[rMS-RPBEl] Ti2Fe2Ir2AlGa (space group P-4m2), 1:1 superlattice (remark: doubtful): me* = 0.60 m_0
[PBEsol] Sr2Li2BiSbTe6 (space group Pm), 1:1 superlattice: me* = 0.18 m_0
[LDA] Cs2CAs2 (space group C2/m): me* = 1.04 m_0
[PBEsol] Zn2C3 (space group C2/m): me* = 0.86 m_0
[EV93] AgC2N3 (space group Cmcm): me* = 0.53 m_0
[MS-B86bl] Mg2Sn2SbPAs2 (space group P1), 2:2 superlattice: me* = 0.09 m_0
[r2SCAN] Cd4SSeTe2 (space group I-4): me* = 0.10 m_0
[vdW-DF3-opt1] InSe (space group Pnnm) (remark: doubtful: it relaxed to a cell whose proportions differ from the given one's by over 8%): me* = 0.16 m_0 [lab value: InSe (phase not stated): electron mass 0.143 m_e]
[TASK] LuScH2Br4 (space group P-3m1), 2:2 superlattice (remark: doubtful): me* = 3.74 m_0
[PBEsol] ZrTiGe2O8 (space group I-4m2), 1 + 1 superlattice (remark: doubtful): me* = 3.20 m_0
[HSE06] rock-salt SrO (space group Fm-3m): me* = 0.50 m_0 [lab value: electron mass 0.77 m_e (polaron, Hall mobility)]
[SG4] PbMgSeTe (space group P6_3mc) (remark: doubtful): me* = 0.31 m_0